DFT results

Calculations on TiIrO4 [Cmmm] with SevenNet-l3i5 (machine-learned potential) yield a lowest zone-centre optic mode frequency (negative when imaginary) of 104.0 cm^-1.
With PBE, we obtain for NiPd [P-6m2] a lowest zone-centre optic mode frequency (negative when imaginary) of 115.2 cm^-1.
Calculations on TiCoNi2Al2 [Amm2] with SevenNet-l3i5 (machine-learned potential) (remark: doubtful: it relaxed to a cell whose proportions differ from the given one's by over 8%) yield a lowest zone-centre optic mode frequency (negative when imaginary) of 94.54 cm^-1.
Calculations on VCrPt4 [C2/m] with MACE-MPA-0 (machine-learned potential) (remark: not the ground state) yield a lowest zone-centre optic mode frequency (negative when imaginary) of 70.87 cm^-1.
With MACE-MPA-0 (machine-learned potential), we obtain for LiPdAgIn [F-43m] a lowest zone-centre optic mode frequency (negative when imaginary) of 102.2 cm^-1.
Calculations on AsCdGeP [R3m] with PBEsol yield a lowest zone-centre optic mode frequency (negative when imaginary) of 44.31 cm^-1.
With PBEsol, we obtain for CuTh2 [I4/mcm] a lowest zone-centre optic mode frequency (negative when imaginary) of 35.72 cm^-1.
With PET-MAD-S 1.6 (machine-learned potential), we obtain for WMoN2 [P3m1] a lowest zone-centre optic mode frequency (negative when imaginary) of 83.00 cm^-1.
With MACE-MPA-0 (machine-learned potential), we obtain for Al4TaTi [Amm2] a lowest zone-centre optic mode frequency (negative when imaginary) of 147.8 cm^-1.
With PET-MAD-S 1.6 (machine-learned potential), we obtain for AlMo3 [Immm] a lowest zone-centre optic mode frequency (negative when imaginary) of 178.7 cm^-1.
With PET-OMAD-S (machine-learned potential), we obtain for C2TiV [P4/mmm] a lowest zone-centre optic mode frequency (negative when imaginary) of 278.8 cm^-1.
Calculations on AsGa3PSb [Cm] with PBEsol yield a lowest zone-centre optic mode frequency (negative when imaginary) of 60.20 cm^-1.